DFT results

- Li2HfMoO6 [R3], -1% uniaxial strain along [0001]: PBEsol atomic volume 10.5 Å3/atom